Computed values

Q: What does r2SCAN give for Ag4 Sb1 Sn1 (space group P4/mmm, #123) (+1.5% biaxial strain in the (110) plane) (remark: without LO-TO splitting)?
A: The highest Γ-point phonon frequency is 138 cm⁻¹.

Q: What does r2SCAN give for Ba2YSbO6 (space group R-3) (remark: without LO-TO splitting)?
A: The highest Γ-point phonon frequency is 767 cm⁻¹.